Calculated properties

Ge4SSeTe2 [Pm], sheet, 2 layers by HSE06@PBE (remark: doubtful) => electron affinity 4.1 eV
AlN(110) [F-43m], 9.3 Å thick by HSE06@PBE => electron affinity 2.8 eV; vs experiment: AlN (wurtzite, P63mc): electron affinity = 1.9 eV (298 K)